Simulation summary

Y2S2Se in Immm, no. 71 / PBEsol / volume 26.7 Å^3/atom
SrCa2Cu in P4mm, no. 99 / PET-OMat-S (machine-learned potential) / lowest zone-centre optic mode frequency (negative when imaginary) 64.23 cm⁻¹
Ba2AuSb in R-3m / r2SCAN / lowest zone-centre optic mode frequency (negative when imaginary) 39.87 cm⁻¹ / Tr(κL)/3 at 300 K 0.597 W m⁻¹ K⁻¹ / phonon thermal conductivity perpendicular to the c-axis at 300 K 0.587 W m⁻¹ K⁻¹ / c-axis lattice thermal conductivity at 300 K 0.615 W m⁻¹ K⁻¹ / orientation-averaged phonon thermal conductivity at 300 K for isotopically pure material 0.597 W m⁻¹ K⁻¹
In4AlSb5 in I-4m2, no. 119 / PBEsol+D3(BJ) / lowest zone-centre optic mode frequency (negative when imaginary) 33.49 cm⁻¹